Calculated properties

tetragonal ordered Hf0.5Zr0.5O2 (space group I-4m2)
functional: PET-OMat-S (machine-learned potential)
volume: 14 Å³ per atom

trigonal Ga4N3As (space group P3m1), uniaxial [1-100] strain of +3%
functional: LDA
volume: 14 Å³ per atom